formula; symmetry; method; result
CuAlTeS; Pmc21; r2SCAN; bulk modulus B 71 GPa
Ca(PF6)2; P-4m2; the RPA on parting layers (on PBEsol's orbitals, with r2SCAN+rVV10's spacing and relaxation); exfoliation energy per unit area at the RPA level 5.0 meV Å⁻²